Rb2HgF6 (space group Fm-3m) / PET-MAD-S 1.6 (machine-learned potential) / lowest optical-branch frequency at the BZ center (negative for an imaginary mode) 74.47 1/cm
Cu₄Mg₂SiGeS₈ (space group Amm2) / SevenNet-l3i5 (machine-learned potential) / formation energy -0.66 eV/atom
cubic ScF₃, -2% uniaxial strain along [110] / DFT (LDA) / theoretical smallest direct gap 6.861 eV
YbRuS3 (space group Pnma) / r2SCAN+rVV10 (remark: doubtful: the cells may be in different spin or electronic states, so their differences needn't come from the stated change) / D(E) averaged from about 0.4 eV below to about 0.4 eV above E_F 2.265 states/eV per atom